Calculated properties

Crystal  Symmetry  System  Functional  Density of electronic states g(E) within roughly 0.4 eV on either side of the Fermi level [states/eV per atom]
ordered TaAs0.5P0.5  Imm2  -  DFT-PBEsol  0.184
Ni7Ge2Si2  P3m1  at 2 GPa  AM05  0.511